Simulation summary

free-standing (100) slab of monoclinic (P21/c) ZrO2 with 6 cation layers, HCl uptake: 1 per 28 Å² per face
functional: r²SCAN+rVV10
remark: not checked against measurements
⟨d(Cl–cation)⟩ for surface Cl bound to 1 cation: 2.48 Å
mean Bader charge on surface chlorine atoms coordinated to 1 cation: -0.67 e
average surface M–O_2c bond length: 1.95 Å
average Bader charge of surface O_2c: -1.18 e
average surface M–O_4c bond length: 2.22 Å
average Bader charge of surface O_4c: -1.38 e

free-standing (011) slab of monoclinic (P21/c) HfO2 with 8 cation layers, Cl substituted for O at 2 Cl per O, 1 O replaced per 37 Å² on each face
functional: r²SCAN+rVV10
remark: not checked against measurements
⟨d(Cl–cation)⟩ for surface Cl bound to 1 cation: 2.34 Å
mean Bader charge on surface chlorine atoms coordinated to 1 cation: -0.63 e
average surface M–Cl_2c bond length: 2.68 Å
average Bader charge of surface Cl_2c: -0.66 e
average surface M–O_3c bond length: 2.09 Å
average Bader charge of surface O_3c: -1.30 e